Calculated properties

| Formula | Symmetry | System | Theory | Result | measured |
|---|---|---|---|---|---|
| intermetallic LaNiCuGa | R3m | uniaxial strain ∥ [1-100]: -1.5% | DFT (PBEsol) | volume 18.2 Å³ per atom | - |
| MgO (magnesium oxide) | P63/m | - | hybrid DFT (HSE06) | computed smallest direct gap 4.958 eV | MgO (Fm-3m): band gap = 7.7 eV (approximate) |